First-principles data

At the r²SCAN level, the (111) surface of cubic CuSn2 (space group Fm-3m) (film 18.5 angstroms in thickness) shows a calculated energy band gap of 0.00 eV. At the SOGGA level, a (10-11) film of ZrGe2O6 (about 12 Å thick (on the ordered crystal's own axes)) shows a calculated energy band gap of 3.17 eV. According to r²SCAN+SOC, the (100) surface of monoclinic CCr2Sc2Si2 (space group C2/m) (film 4.2 angstroms in thickness) has a calculated energy band gap of 0.00 eV. At the HSE06 level, the (0001) surface of Hf6In2N (space group P-3m1) (15.3 Å film) shows a calculated energy band gap of 0.00 eV. At the TASK level, monoclinic CSi8Sn (space group Cm) shows a calculated energy band gap of 0.00 eV. According to HSE06, orthorhombic BiNi (space group Cmcm) has a calculated energy band gap of 0.00 eV. In experiments on BiNi (B8_1, P63/mmc), the band gap is 0 eV (a metal, no gap). At the HSE06 level, Sc3Cu3SiGe2 (space group P-62m) shows a calculated energy band gap of 0.00 eV. At the HSE06 level, Hf2Al5Ga (space group C222) shows a calculated energy band gap of 0.00 eV. According to rVV10, a sheet of rhombohedral ordered Hf0.25Zr0.75Se2 (space group R-3m) (layer count 1) has a calculated energy band gap of 0.51 eV. At the r²SCAN level, the (001) surface of PdGeBi (space group C2/m) (15.0 Å film) shows a calculated energy band gap of 0.00 eV. At the r²SCAN level, the (110) surface of RuRhAl2 (space group Fm-3m) (10.5 Å film) shows a calculated energy band gap of 0.00 eV. According to r²SCAN+rVV10, the (010) surface of monoclinic AlAs2In3N2 (space group Cm) (film 3.6 angstroms in thickness) has a calculated energy band gap of 1.80 eV. At the HSE06 level, the (100) surface of tetragonal LaNiP2Rh (space group P4/nmm) (film 6.1 angstroms in thickness) shows a calculated energy band gap of 0.00 eV. At the PBEsol level, orthorhombic NpPt (space group Cmcm) shows a calculated energy band gap of 0.00 eV. At the HSE06 level, the (001) surface of orthorhombic HfNb2Sb (space group Cmcm) (film 3.6 angstroms in thickness) shows a calculated energy band gap of 0.00 eV. According to HSE06, the (010) surface of orthorhombic GaO3V (space group Cmcm) (film 12.1 angstroms in thickness) (remark: not the ground state) has a calculated energy band gap of 2.86 eV.